{"formula": "F-terminated MgO(111) (initial bridging fluorine coverage 13.1 nm⁻²) with 1.1 O per nm² exchanged for 2 F each", "case": "A = 0.92 nm² per surface cell", "xc": "r2SCAN+rVV10", "remark": "a rebuilt layer, which a real surface needn't reach; from a provisional projection", "average ICOHP between added F and its bonded Mg neighbors (5 in all, at least one more than 0.6 Å above it) [eV]": -0.86, "bond order (ICOBI) averaged over the bonds from added F to its Mg neighbours (5 bonded, one or more over 0.6 Å higher than the F)": 0.07}